cubic spinel CdIn₂O₄, neutral titanium at an interstitial site, 28 atoms/cell
functional: hybrid DFT (HSE06)
calculated energy of the lowest unoccupied state relative to the highest occupied state: 0.000 eV